Formula & Case & Functional & Remark & Infrared band strength per cell for out-of-plane polarisation [km/mol] \\
\hline
α-cristobalite SiO2(101) with 4.9 single silanols per nm² & band of the Si-O stretch of OH bonded to Si (mixed with the bend of OH bonded to Si; motion of the slab's own bonds; 9 modes per cell) at the reacting site before the step O-SiMe3* + AlCl3 → O-AlCl2* + SiMe3Cl (earlier: SiMe3(NMe2) binds at O-H and loses NMe2 as HNMe2), 1.6 nm² cell & DFT-PBEsol & not checked against measurements & 530 \\